a shorted capacitor of tetragonal (P4mm) PbTiO3 (001) between Rh-ended RhAl(001) electrodes, 16 cation planes thick, ending in TiO2 below and PbO above, CsCl-type RhAl strained to fit the film, abrupt single-domain model, polarized away from the top interface by r2SCAN+rVV10 (remark: not checked against measurements; the electrode is strained by up to 7.8%; carriers spilled into the film in r2SCAN+rVV10, so barriers and fields reflect a pinned band edge, not the interface) → out-of-plane polarization in the film's middle as a share of the bulk's 79 %
clean (110) surface of molybdenum, reaction [C4H7O]* + Ru(EtCp)2 → EtCp* + [C4H7O]Ru(EtCp)* (Ru(EtCp)2 = bis(ethylcyclopentadienyl)ruthenium) at a full inhibitor layer of butanal (bound by butanal → C4H7O* + ½ H2; 5.9 per nm²), less one molecule per cell,, 1.54 nm² cell, gas at 10 Pa by transition-state theory on optB88-vdW//r2SCAN+rVV10 (remark: not checked against measurements; from a constrained structure, not a true saddle; with estimated vibrations) → log10 of the rate constant of the reaction from the adsorbed state in s⁻¹ (250 °C) -44.9
Pd + Ir system (two neutral atoms in free space), lowest electronic state found, head-on collision, by centre-of-mass energy by scalar-relativistic LDA (remark: not checked against measurements) → distance of closest approach (at 300 eV) 0.963 Å, distance of closest approach (at 1000 eV) 0.735 Å, distance of closest approach (at 3000 eV) 0.541 Å
dissociative electron ionisation of an isolated GaHF2 molecule into GaHF⁺, atomic fluorine and 2 outgoing electrons by PBE0-D3(BJ)//ωB97X-D3(BJ) (remark: not checked against measurements) → thermochemical threshold energy at 0 K 13.26 eV
WSi2 (tungsten silicide) (space group I4/mmm), Pd substituting for W at the (110) stacking fault, with a shift of 1/4[1-11] by PBEsol on r2SCAN geometries (remark: not checked against measurements) → segregation energy (on the site nearest the fault plane, negative if bound) 0.461 eV, segregation energy (on the lowest site near the fault, negative if bound) -0.253 eV
wurtzite AlN with Ca on 25% of the cation sites and Ge on 25% of the cation sites, stress-free, one quasi-random Al24Ca12Ge12N48 cell by r2SCAN+rVV10 (remark: this method missed its lab check) → electromechanical coupling kt² 6.8 %
SiO2(101) surface in the α-cristobalite phase with a silanol number of 4.9 OH/nm² (single silanols), etch step (*O)3SiF + HF(g) + iPrOH(g) → (*O)2SiF2 + *OH + CH3(CH(CH3)(OH))(g) (HF breaking the Si-O back bond, with iPrOH as the proton's relay), 1.63 nm² cell by transition-state theory on HSE06-D3(BJ)//r2SCAN+rVV10 with a ωB97M-V cluster correction (remark: r2SCAN+rVV10 missed its lab check on barriers; a higher saddle may lie on the way; a lower path may exist; the products lie above the transition state) → log10 of the rate constant of crossing the barrier in s⁻¹ (from the adsorbed state, 25 °C) -13.5, log10 of the rate constant of crossing the barrier in s⁻¹ (from the adsorbed state, 250 °C) -2.6, log10 of the rate constant of crossing the barrier in s⁻¹ (from the adsorbed state, 600 °C) 3.1
gas-phase DEA reaction e⁻ + SI → S + I⁻ by CCSD(T)//ωB97X-D3(BJ) (remark: not checked against measurements) → thermochemical threshold energy at 0 K -0.84 eV
a-Si3N4 with 4.3 NH2/nm² and 4.3 NH/nm², reaction Mo(CO)6 → MoC6O6(NH2)* (in which the surface's Si-N bond parts, with what it took from the surface in brackets) at a full inhibitor layer of butyltrihydroxysilane (bound by Si(nBu)(OH)3 + NH2* → SiC4H11O3* + NH3; 3.4 per nm²), 1.16 nm² cell, gas at 10 Pa by transition-state theory on HSE06-D3(BJ)//r2SCAN+rVV10 (remark: not checked against measurements; from a constrained structure, not a true saddle; its edge-sharing tetrahedra may be unusually reactive; one patch of a glass that a learned potential made; the slab has a lower form; with estimated vibrations) → log10 of the rate constant of the reaction from the adsorbed state in s⁻¹ (250 °C) -30.9
bare Cu(111), HfI4 adsorbed on a full inhibitor layer of butanethiol (bound by BuSH → C4H9S* + ½ H2; 6.1 per nm²), less one molecule per cell,, 1.48 nm² cell by r2SCAN+rVV10 → shortest distance from the molecule's I to an inhibitor's H 3.13 Å, height of the precursor's Hf above the undisturbed layer's top heavy atom 2.0 Å, net Bader charge of the adsorbed molecule 0.00 e
aqueous oxidation of the Si-H bond of Si(OSiH3)(SiH3)(OH)-H (a cluster model of silicon with oxygen) by H2O2, 3 further explicit waters, etchant at 1 mol/L, multistep oxidation by PBE0-D3(BJ)/SMD//B3LYP-D4 (remark: this method missed its lab check) → Gibbs energy barrier at 25 °C (largest rise from the reactants or any minimum reached first) 94.1 kJ/mol, log10 of the Eyring rate per bond in s⁻¹ (25 °C, 1 mol/L of etchant) -3.7
the reactant complex of the gas-phase ligand exchange PtCl2(CO)2 + AlI3 → PtClI(CO)2 + AlClI2, singlet by r2SCAN-D4//ωB97X-D3(BJ) (remark: not checked against measurements) → enthalpy at 298 K relative to the separated reactants -66.5 kJ/mol
SiH3(NiPr2) on an amorphous Al2O3 film surface with [OH] = 7.2 nm⁻², coverage 0.90 per nm², intact by r2SCAN+rVV10 (remark: one small patch, and a learned potential made the glass; the surface is metastable, as it has a lower form) → net Bader charge on the adsorbate 0.07 e, vacuum level shift on adsorption -0.43 eV
wurtzite aluminium nitride (space group P63mc), Al_N, charge 0, spin 1, about C3v symmetry by HSE06 → net spin on all the Al atoms 1.48 electrons, net spin on all the N atoms 0.52 electrons
non-defect Ga-O bond near the interface of a-InGa3Zn2O8 covered by a-HfO2, 2.2 Å into the amorphous InGa3Zn2O8 from interface 1, total charge 0, reaction: Ga-O + HF → Ga-F + H-O by RPBE (remark: one path at one site in one model; the bonds that change differ from those named; an end point may not be fully relaxed; the path dips below its start; the path dips below its end; the products have a lower arrangement; not checked against measurements) → reaction energy (final less initial state) 0.40 eV
gaseous HfCp2Br, name: bromobis(cyclopentadienyl)hafnium by binary-encounter-Bethe (BEB) theory on Hartree-Fock orbitals with an ωB97M-V threshold (remark: not checked against measurements; Hartree-Fock's electronic state may differ from DFT's) → total electron-impact ionization cross section at 8 eV 0.511 Å², total electron-impact ionization cross section at 10 eV 1.32 Å², total electron-impact ionization cross section at 12 eV 3.48 Å², total electron-impact ionization cross section at 15 eV 6.94 Å², total electron-impact ionization cross section at 20 eV 13.2 Å², total electron-impact ionization cross section at 30 eV 22.0 Å²
gaseous Nb(vinyl)F4⁺, doublet, cation of: tetrafluoro(vinyl)niobium by ωB97X-D3(BJ) → Hirshfeld charge on the Nb atom 1.26 e, Hirshfeld charge on the vinyl ligand 0.36 e, Hirshfeld charge on each F atom -0.15 e, Hirshfeld spin population on the Nb atom 0.09, Hirshfeld spin population on the vinyl ligand 0.87, Hirshfeld spin population on each F atom 0.01
oxygen-deficient Al-doped rutile TiO2 (2 Ti-site Al and 1 O vacancy in 8 f.u.), lowest arrangement found, (101) film at -2% biaxial strain, space group P1, the ideal rutile cell's axes, single domain at 0 K and fixed strain by r2SCAN+rVV10 with PBEsol's Born charges and ε∞ (remark: this method missed its lab check; undoped rutile TiO2 comes out much too soft) → mean static permittivity 41.1, static permittivity normal to the film 57.2, static permittivity along a 32.3, static permittivity along b 31.4, static permittivity along c 59.6
bcc W(110) roughened by a compact island of about half a monolayer of its own atoms, 114 Å² surface cell by LAK + Boltzmann transport (remark: the same calculation in r2SCAN missed its lab check) → diffuseness 1 - p of electron scattering (share of drift momentum lost, 0 if specular) 0.685, added resistivity times thickness per surface of a thick film (averaged over current directions) 11.18 μΩ cm nm, added resistivity times thickness per surface of a thick film (current along [001]) 14.97 μΩ cm nm, added resistivity times thickness per surface of a thick film (current along [1-10]) 7.36 μΩ cm nm
TiSi2 (titanium disilicide) (space group Fddd), P_i, another low site, P takes a site of Si and pushes that atom out, P next to 3 Si and 4 Ti, host Si displaced off the lattice sites, 0.44 Å from the nearest ideal Si site by r2SCAN (remark: not checked against measurements; a lower, broken-up form of the interstitial isn't counted) → relative energy (above r2SCAN's most stable site, which has P next to 4 Si and 4 Ti, host Si displaced off the lattice sites; without zero-point energy) 0.04 eV
Al3Hf (space group I4/mmm), random substitution of aluminum by hafnium, D022 structure, 6.2 per 100 lattice sites, or 8% of the Al sites by PBEsol → density 7.09 g/cm³, volume change from the perfect crystal with as many sites (uncertain by 0.5 points or more) 2.8 %
Si dangling bond (backed by three O) near the interface of SiO2 on Si(001) under 1.5% biaxial tension, 3.6 Å into the amorphous SiO2 from interface 2 by r2SCAN (remark: one site in one model; one charge is only metastable; the same calculation in HSE06 missed its lab check) → transition level above valence band of Si (+1/0) -0.34 eV
Ga dangling bond back-bonded to three N atoms near the interface of SiO2 on the polar faces of Al0.25Ga0.75N, 0.6 Å into the Al0.25Ga0.75N from interface 1, the metal face, (0001), of Al0.25Ga0.75N against SiO2, total charge 0, reaction: Ga• + H2 → Ga-H + H by HSE06 + transition-state theory with a kT/h prefactor (remark: one path at one site in one model; the H2 is bound to the site; the released atom ends up bonded, not free; not checked against measurements) → log10 of the zero-point-corrected forward rate per second (at 125 °C) -1.5, log10 of the zero-point-corrected forward rate per second (at 400 °C) 4.6, log10 of the zero-point-corrected reverse rate per second (at 125 °C) 0.3, log10 of the zero-point-corrected reverse rate per second (at 400 °C) 5.7
an isolated pair of neutral Li and Ti atoms, lowest electronic state found, relative to the separate atoms by scalar-relativistic LDA (remark: not checked against measurements) → interaction energy (1.3 Å apart) 4.255 eV, interaction energy (1.4 Å apart) 2.788 eV, interaction energy (1.5 Å apart) 1.829 eV, interaction energy (1.6 Å apart) 1.161 eV, interaction energy (1.8 Å apart) 0.122 eV, interaction energy (2 Å apart) -0.611 eV
wurtzite AlN co-doped with Mg (12.5% of cation sites) and W (4.17% of cation sites), stress-free, one quasi-random Al40Mg6W2N48 cell, single domain by HSE06 (remark: not checked against measurements) → piezoelectric constant e33 1.83 C/m², piezoelectric constant e31 -0.59 C/m², piezoelectric constant e15 -0.27 C/m², piezoelectric constant e31,f of a clamped film -1.28 C/m²
amorphous indium zinc oxide with an atomic In:Zn ratio of 1:5, H atom (neighbours Zn at 1.81 Å (which has 4 O), In at 2.05 Å (5 O); nearest O at 2.29 and 2.46 Å) with the most spin in its sphere at interstitial H (charge 0; as H on metal; nearest metals Zn at 1.8 Å, In at 2.0 Å, Zn at 2.8 Å, Zn at 2.9 Å and Zn at 3.0 Å) by LAK on r2SCAN geometries (remark: a learned potential made the glass; the structure isn't a minimum in HSE06; this form is never the stable one in HSE06) → net s spin on the atom (in its PAW sphere) 0.217 electrons
amorphous HfO2 with 6.7 OH/nm², iodoethane adsorbed, 1.19 nm² cell by r2SCAN+rVV10 (remark: one patch of a glass that a learned potential made) → shortest distance from the molecule's I to the surface's Hf 3.53 Å, net Bader charge of the adsorbed molecule 0.03 e
MgO(100)-supported Cu_2 cluster (bare support), lowest form found, unreacted with the surface by HSE06+D3(BJ)//r2SCAN+rVV10 (remark: the same calculation in r2SCAN+rVV10 missed its lab check) → binding energy per atom against isolated adatoms (positive if bound) 0.69 eV, energy to detach one atom as an isolated adatom 1.39 eV, binding energy per atom against free atoms (positive if bound) 1.80 eV
surface decomposition of SiHCH2CHCH2* to SiCH2CHCH2* + H* on the Si termination of CoSi2(111) by harmonic transition-state theory on optB88-vdW//rev-vdW-DF2 (remark: the same calculation in rev-vdW-DF2 missed its lab check on barriers) → log10 of the forward rate constant in s⁻¹ (200 °C) 4.8, log10 of the forward rate constant in s⁻¹ (300 °C) 6.4, log10 of the forward rate constant in s⁻¹ (400 °C) 7.6, log10 of the backward rate constant in s⁻¹ (300 °C, per site at unit coverages) 4.5
Ga substituting for Ag at the Σ5 (310)[001] symmetric tilt grain boundary in fcc Ag, one Ga atom per 0.27 nm² of boundary, pulled along its normal at 0 K with the lateral lattice held, 40-site bicrystal 4.1 Å across at its narrowest with boundaries 13 Å apart, strain counted from the clean bicrystal's length, tension positive by r2SCAN → normal stress (at 0% strain) 1.0 GPa, normal stress (at 3% strain) 3.9 GPa, normal stress (at 6% strain) 6.2 GPa, normal stress (at 9% strain) 8.1 GPa, normal stress (at 12% strain) 9.5 GPa, normal stress (at 13.5% strain) 9.9 GPa
low-density a-InGaZnO4 (ρ = 5.24 g/cm³), In atom (bonded to 5 O; 3.43 Å from the defect) at an O vacancy holding one H (charge -1; as H on metal; the missing O was bonded to 2 In and 1 Zn; nearest metals In at 1.6 Å, In at 1.8 Å, Zn at 2.2 Å, Zn at 2.6 Å and In at 3.4 Å) by r2SCAN (remark: not checked against measurements; a learned potential made the glass; metals trap two of the electrons, and in HSE06 such forms are almost never as stable as charge +1; without the cell's charged background, about 0.2 eV higher per unit of positive charge; with the core hole its sign may differ) → initial-state In 1s binding-energy shift (relative to its element's mean in the defect-free film) 0.01 eV, initial-state In 1s binding-energy shift (relative to the same atom without the defect) 0.01 eV
gas-phase dissociation Ru(CO)3(PMe3) → Ru(CO)3 + PMe3 by ωB97M-V//ωB97X-D3(BJ) (remark: not checked against measurements) → bond dissociation energy at 0 K 2.05 eV